Computed values

| Formula | Symmetry | measured | Theory | Bulk modulus [GPa] |
|---|---|---|---|---|
| NiAl$_{3}$O$_{6}$ | No. 146 | - | r2SCAN+U | 246 |
| CrMoO5 | P-1 | - | r2SCAN+U | 37 |
| Sr$_{15}$Ni$_{5}$O$_{24}$ | No. 47 | - | r2SCAN | 114 |
| CoO | No. 131 | CoO (rock salt, Fm-3m): bulk modulus 177.68 GPa (single crystal, 303 K, isothermal, Hill average, ultrasonic pulse) | r2SCAN+U | 142 |
| Cu6WO6F6 | R-3 | - | r2SCAN | 78 |
| Co$_{2}$TiIn | No. 194 | - | r2SCAN | 137 |
| TaBeB | No. 187 | - | r2SCAN | 255 |
| antipolar orthorhombic ZrO$_{2}$ | - | bulk modulus 220 GPa (orthorhombic-I, powder, isothermal, high-pressure phase, extrapolated to zero pressure, K' assumed 5, diamond anvil cell XRD) | PBEsol | 220 |
| Co7Ni2Al | P2/m | - | r2SCAN | 195 |
| Fe2NbN2 | P-3 | - | r2SCAN+rVV10 | 174 |
| Ni$_{6}$Pd$_{8}$In | No. 69 | - | r2SCAN | 182 |
| AlTe$_{2}$I | No. 24 | - | r2SCAN | 9 |